At the DFT-r2SCAN level, Os3YNdSi3 (P4/nmm, tetragonal) (plane: (0 0 1), along: 1 0 0) shows a (001)[100] ideal shear strength of 4.6 GPa and a shear strain at maximum shear stress of 10 %.
According to DFT-r2SCAN, Ti4Au3N3 (R-3m, rhombohedral) (plane: (0 0 1), along: 1 0 0) has a (001)[100] ideal shear strength of 2.3 GPa and a shear strain at maximum shear stress of 5 %.